{"formula": "clean (010)-oriented NiSi surface (Pnma convention, b shorter than a and c)", "case": "surface Ni atom (bonded to 4 Si, and to S of the adsorbate; 0.2 Å above the adsorbate-free surface's top heavy atom; one of 2 alike) beside intact adsorbed H2S, adsorbed at an areal density of 0.89/nm²", "xc": "RPBE ΔSCF on r2SCAN+rVV10 geometries", "remark": "its lab check passed, but had no case like this; the thin slab distorts; the surface is metastable, as it has a lower form; at best metastable, as a reacted form is lower; a bond of the surface opens", "Ni 2p3/2 chemical shift referenced to the substrate's own Ni 2p3/2 line [eV]": -0.74}